## Si on In's site near the interface of amorphous Al2O3 on amorphous In3GaZn2O8, 2.3 Å into the amorphous In3GaZn2O8 from interface 1
DFT (r2SCAN) results
remark: one site in one model; shallow levels aren't counted
stable charge across the gap of amorphous In3GaZn2O8: 1 e

## an O vacancy with added 2 F near the interface of amorphous HfO2 on amorphous In3GaZn2O8, 2.9 Å into the amorphous In3GaZn2O8 from interface 1
DFT (r2SCAN) results
remark: one site in one model; shallow levels aren't counted
stable charge across the gap of amorphous In3GaZn2O8: 0.00 e